Simulation summary

Task: estimate the DFT-r2SCAN result for Hf on Ga's site next to a vacancy of Ga in beta-Ga2O3 [C2/m] (on the Ga site with 4 O neighbours at a mean 1.84 Å and the Ga site with 4 O neighbours at a mean 1.84 Å, net spin 1 μB at charge -1 and 0 μB at charge -2, in a metastable form at charge -1) (remark: it has rearranged away from the named sites; one charge is never the lowest (negative U); such energies were too low in their lab check).
Answer: vertical emission energy for radiative electron capture at charge state -1 1.21 eV

Task: estimate the r2SCAN ΔSCF on r2SCAN+rVV10 geometries result for a Hf atom (bonded to 10 C and 2 Cl, and to O of the surface) of intact adsorbed HfCp2Cl2 on dried a-SiO$_2$ slab with a free OH coverage of 1.4 nm⁻² and strained Si exposed at the surface (at a coverage of 0.69/nm²) (remark: its lab check passed, but had no case like this; one small patch, and a learned potential made the glass; the surface is metastable, as it has a lower form; its calibration, in a metal, may not carry over; less sure for a transition metal in a compound).
Answer: BE(Hf 4f7/2) relative to E$_{vac}$ of the surface prior to adsorption (single-line experimental calibration) 23.08 eV

Q: What does HSE06 ΔSCF on r2SCAN geometries give for a hafnium–carbon defect pair (Hf$_{\mathrm{Si}}$–C$_{\mathrm{Si}}$) in beta-Si$_3$N$_4$ (charge -2, atom: N with 1 C at 1.31 Å, 1 Si at 1.74 Å and 1 Hf at 2.11 Å, 1.3 Å from the defect) (remark: such values missed their lab check)?
A: The N 1s core-level shift relative to the same site in the perfect crystal is -0.46 eV and the N 1s binding energy minus its site-averaged value in the defect-free lattice is -0.77 eV.

Q: What does RPBE//rev-vdW-DF2 give for C2H2 adsorbed on Co/Si-terminated CoSi2(110) (remark: the same calculation in rev-vdW-DF2 missed its lab check on binding energies)?
A: The adsorption free energy in the harmonic approximation at 200 °C and 10 Pa is -0.70 eV, the adsorption free energy in the harmonic approximation at 300 °C and 10 Pa is -0.43 eV and the adsorption free energy in the harmonic approximation at 400 °C and 10 Pa is -0.17 eV.

Q: What does DFT-r2SCAN give for a boron–boron defect pair (B$_{\mathrm{Si}}$–B$_{\mathrm{Si}}$) in 4H-SiC (4H polytype, charge -1, C1 symmetry, local vibrational mode: the 2nd highest of 5, mostly of atoms other than the defect's B and B, in a phonon gap)?
A: The kinetic energy fraction of the mode localized on a C neighbor at 1.65 Å from the defect B is 0.02.

Task: estimate the DFT-r2SCAN result for antimony incorporated on the silicon sublattice in TaSi$_2$ [P6$_2$22] (chemical-potential range limited by precipitation of the pure elements or by vacancies forming spontaneously, without other compounds as competing phases) (remark: not checked against measurements).
Answer: heat of solution of bulk antimony at the Ta-rich limit 1.26 eV and heat of solution of bulk antimony at the Si-rich limit 1.95 eV

Q: What does harmonic transition-state theory on RPBE//rev-vdW-DF2 give for the dissociation of adsorbed CH$_3$OH into CH$_3$O* and H* on Ru(10$\bar{1}$5) bearing 1.2 2,3-dimethyl-1,3-butadiene per nm² (1.69 nm² cell, dmbd: 2,3-dimethylbutadiene) (remark: any barrier to entering the layer is left out)?
A: The log10 of the reactive sticking coefficient at 300 °C, neglecting site blocking by the layer is -5.0.

Task: estimate the HSE06 + one-dimensional multiphonon theory result for a vacancy of O in theta-Al2O3 [C2/m] (on the O site with 3 Al neighbours at a mean 1.83 Å, net spin 1 μB at charge +1 and 0 μB at charge 0, in a metastable form at charge 0) (remark: one charge is never the lowest (negative U); such values missed their lab check badly, and real capture can be far faster).
Answer: direct multiphonon hole capture cross-section at room temperature, charge state 0 3.7e-19 cm², direct multiphonon hole capture cross-section at 150 K, charge state 0 1.7e-19 cm², direct multiphonon hole capture cross-section at 450 K, charge state 0 1.2e-18 cm², nonradiative hole capture coefficient at room temperature, direct multiphonon emission, for a centre initially in charge state 0 1.7e-12 cm³/s and apparent activation energy E$_σ$ for hole capture at charge 0, from the cross-section near 300 K 0.06 eV